Simulation summary

- Ga4Cl7 (gallium chloride) [R-3m]: r2SCAN electron effective mass 0.77 m₀
- AlAsGaP [P3m1], -0.5% (0001) biaxial strain: LDA electron effective mass 0.31 m₀
- cubic HfO2 [Fm-3m]: LDA electron effective mass 0.79 m₀
- titania-II [Pbcn], +1.5% (100) biaxial strain: GFN1-xTB (tight binding) (remark: doubtful) electron effective mass 4.47 m₀ [measured: unstrained TiO2 (anatase, I41/amd): electron mass = 1 m_e (smallest effective mass, slightly oxygen-deficient)]
- AlSc4InN6 (aluminum scandium indium nitride) [C2/m]: PBE electron effective mass 0.40 m₀
- CdHfMoO6 (cadmium hafnium molybdenum oxide) [P312]: r2SCAN electron effective mass 1.38 m₀
- ordered Hf0.5Zr0.5O2 [P-421m]: r2SCAN (remark: doubtful) electron effective mass 0.87 m₀
- AlAs (aluminum arsenide) [Pa-3]: LDA (remark: doubtful: the gap is so narrow that the bands may be inverted) electron effective mass 0.03 m₀ [measured: AlAs (zinc blende, F-43m): electron mass = 0.71 m_e (density-of-states)]